Simulation summary

When Na on Mg's site next to interstitial H in MgO (Fm-3m) (charge -1, spin 1/2, about C3v symmetry, nucleus: Mg with 6 O at 2.05 to 2.11 Å, 3.55 Å from the atom with the most spin, mean of 3 alike) is calculated with HSE06 hybrid DFT (remark: this charge is never the stable one; the isotropic part lacks core polarization), the smallest-magnitude principal value of the ²⁵Mg hyperfine tensor is -0.34 MHz, the ²⁵Mg principal hyperfine coupling constant of intermediate magnitude is -0.44 MHz and the largest-magnitude ²⁵Mg A-tensor eigenvalue is -0.80 MHz.